DFT results

## monoclinic hafnium zirconate (HfZrO4) (P21/c, no. 14)
PBEsol results
minimum Zr–neighbor distance d_min: 2.093 Å